La-Tl-Zn compound La3TlZn2 (space group P-3m1)
functional: r²SCAN
remark: doubtful: the cell and its end members may not have kept one structure
energy of mixing ΔE_mix (reference states: LaTl and LaZn, both in space group Pm-3m): 18.88 meV/atom